Calculated properties

1. CsCaHF2 (P4/mmm, tetragonal): AFQMC cohesive energy of the solid 4.005 eV per atom
2. RbLi2BrCl2 (Immm, orthorhombic): AFQMC cohesive energy of the solid 3.439 eV per atom
3. SrO2 (I4/mmm, tetragonal): AFQMC cohesive energy of the solid 4.480 eV per atom